Within r²SCAN, cubic manganese disulfide in Pa-3 is found to have an electronic DOS in a window of about ±0.4 eV centered on the Fermi energy of 0.187 states/eV per atom, a spin polarisation near the Fermi level of -86.40 % and a maximum site-projected spin moment of 1.177 μ_B. As measured, MnS2 (pyrite, Pa-3) has an ordered moment of 5 μB (for Mn). Within GGA-PBE, Va_{N}^{×} (site 1 of 3) in rhombohedral ZrHf3CN3 in R3m (32-site supercell) is found to have a mean outward displacement of first-shell atoms from the defect site of 0.040 Å and a maximum host-atom displacement of 0.041 Å. The (110) surface of rock-salt NaCl in Fm-3m (6.0 Å film) was studied in PBE+rVV10L, where its calculated band gap Eg equals 3.9 eV. When bulk NaCl (NaCl structure, Fm-3m) is measured, the band gap is 8.6 eV. the trigonal ZnMg5O6(10-10) surface in P31m (film 9.9 angstroms in thickness) was studied in MACE-MPA-0+D3(BJ) (machine-learned potential), where its γ_surf equals 1.7 J m⁻².